Computed values

compound & space group & case & theory & remark & result \\
\hline
WHf2Zr & No. 123 & in the ZrTi2W lattice & hybrid DFT (HSE06) & - & density of states within about 0.2 eV of the Fermi level 1.055 states/eV per atom; mean Fermi velocity 5.042 10⁵ m/s \\
LiTa2NbO8 & Cm & - & DFT (r2SCAN) & - & mean distance from Nb to its 5 nearest neighbours 1.956 Å; mean distance from Ta to its 5 nearest neighbours 1.962 Å \\
Hf2BTe & R-3m & - & WC & - & density of states within about 0.2 eV of the Fermi level 0.423 states/eV per atom; mean Fermi velocity 5.145 10⁵ m/s \\
Pd2Se2IBr3 & Pm & - & rev-vdW-DF2 & without LO-TO splitting & highest zone-center phonon 240 cm-1 \\